Calculated properties

compound	symmetry	case	method	volume per atom [Å^3/atom]
orthorhombic Ni₄SiGe₃	Pmn2₁, #31	ε_[001] = +2%, uniaxial	PET-OMat-S (machine-learned potential)	13
WMo3S8	Pmm2	-1.5% biaxial strain in the (010) plane	PBE+D3(BJ)	17